DFT results

wurtzite SiGe [P63mc] by r2SCAN+rVV10 → energy of mixing from Si and Ge in the P63/mmc structure 21.01 meV/atom